Calculated properties

product-side complex on the gas-phase ligand-exchange pathway from CoCl2 + AlH(CH3)2 to CoHCl + Al(CH3)2Cl, quartet electronic state | ωB97X-D3(BJ) | Co–Cl distance (bond broken in the reaction): 2.31 angstrom | Mayer bond order of the reaction's scissile Co–Cl bond: 0.56 | Al–H distance (bond broken in the reaction): 4.62 angstrom | Mayer bond order of the reaction's scissile Al–H bond: 0.00 | r(Co–H) for the bond made in the reaction: 1.56 angstrom | Co-H Mayer bond order (bond formed by the reaction): 1.00
reactant complex of the gas-phase silylation Co(tmeda)Cl2 + SiHCl3 → Co(SiCl3)(tmeda)Cl + HCl, quartet; tmeda: tetramethylethylenediamine | ωB97X-D3(BJ) | Co–Cl distance (bond broken in the reaction): 2.23 angstrom | Mayer bond order of the reaction's scissile Co–Cl bond: 0.79 | H–Si distance (bond broken in the reaction): 1.46 angstrom | Mayer bond order of the reaction's scissile H–Si bond: 0.95 | r(Co–Si) for the bond made in the reaction: 4.42 angstrom | Co-Si Mayer bond order (bond formed by the reaction): 0.00